Calculated properties

Within r²SCAN on r²SCAN+rVV10 geometries, one CO2 molecule in TiSi2O6 in the amorphous state (at one cell's bottleneck, in a ring of 2 Ti, 4 Si and 6 O atoms, centred 2.3 Å from the nearest atom of the undisturbed glass, closest contact C to O 2.51 Å) (remark: not checked against measurements; a learned potential made the glass; bonds of the glass change; for the intact gas, which may also react with the glass) is found to have a gas permeation barrier, taken as the maximum insertion energy along the easiest path through the glass with respect to the free gas of 1.07 eV and a migration energy Em (deepest site to the peak of the lowest-barrier path across the glass) of 1.31 eV.